Simulation summary

According to HSE06, neutral V_Ni in Y-Ir-Ni compound Y2IrNi in No. 225 (32-atom host supercell) has a D(E) averaged from about 0.4 eV below to about 0.4 eV above E_F of 0.414 states/eV per atom.
According to r²SCAN, neutral V_Al (next to 3 Co) in Co-Cu-Al compound CoCuAl3 in No. 160 (35-atom host supercell) has a D(E) averaged from about 0.4 eV below to about 0.4 eV above E_F of 0.445 states/eV per atom, a spin polarisation of the electronic states near the Fermi level of -21.34 %, a total spin moment m_s of the cell of 11.66 Bohr magnetons and a maximum atom-resolved spin moment of 1.777 Bohr magnetons.
According to PBEsol, Ge2Pd3SiTi3 in No. 189 has a D(E) averaged from about 0.4 eV below to about 0.4 eV above E_F of 0.645 states/eV per atom and an energy relative to the composition-weighted average of TiPdGe and TiPdSi in their P-62m forms of -13.02 meV per atom.
At the HISS level, neutral V_Ti (next to 3 C) in AsCNTi3 in No. 164 (48-atom host supercell) shows a D(E) averaged from about 0.4 eV below to about 0.4 eV above E_F of 0.251 states/eV per atom.